Calculations on Zr5Si2As in I4/mcm with r²SCAN yield a shortest Si–Si distance of 2.53 Å, a shortest Zr–Si bond length of 2.74 Å and a shortest Zr–As bond length of 2.91 Å.

With r²SCAN, we obtain for GaCuAu2 in No. 123 a shortest Au–Cu bond length of 2.73 Å and a shortest Au–Ga bond length of 2.73 Å.

Calculations on AlCuI2Br2 in No. 5 with r2SCAN+rVV10 yield a shortest Al–Br bond length of 2.33 Å, a shortest Cu–Br bond length of 2.48 Å and a shortest Al–I bond length of 2.55 Å.

With r2SCAN+rVV10, we obtain for Y2SnI2 in R-3m a shortest Y–Sn bond length of 3.03 Å and a shortest Y–I bond length of 3.17 Å.

Calculations on Ni2CoMgC in No. 123 with r²SCAN yield a shortest Ni–C bond length of 1.89 Å, a shortest Co–C bond length of 1.90 Å and a shortest Mg–Co bond length of 2.68 Å.

Calculations on TiV4Al in Cmmm with r²SCAN yield a shortest V–V distance of 2.52 Å, a shortest Ti–V bond length of 2.71 Å and a shortest V–Al bond length of 2.71 Å.

With r2SCAN+rVV10, we obtain for C4H6N4O7 in No. 2 a shortest H–N bond length of 1.01 Å, a shortest C–H bond length of 1.09 Å, a shortest O–N bond length of 1.21 Å, a shortest C–O bond length of 1.24 Å and a shortest C–C distance of 1.49 Å.

Calculations on C20H14S2 in No. 14 with r2SCAN+rVV10 yield a shortest C–H bond length of 1.08 Å, a shortest C–C distance of 1.35 Å and a shortest C–S bond length of 1.75 Å.

With r²SCAN, we obtain for Pt2RhHf in No. 123 a shortest Hf–Rh bond length of 2.79 Å and a shortest Pt–Pt distance of 2.79 Å.

With r2SCAN+rVV10, we obtain for Tl2AgVSe4 in Fddd a shortest V–Se bond length of 2.29 Å, a shortest Ag–Se bond length of 2.62 Å and a shortest Tl–Se bond length of 3.21 Å.

Calculations on sodium iridate in No. 12 with r²SCAN yield a shortest Ir–O bond length of 2.03 Å and a shortest Na–O bond length of 2.25 Å.

With r2SCAN+rVV10, we obtain for TaBaCsSe4 in No. 11 a shortest Ta–Se bond length of 2.38 Å, a shortest Ba–Se bond length of 3.30 Å and a shortest Cs–Se bond length of 3.64 Å.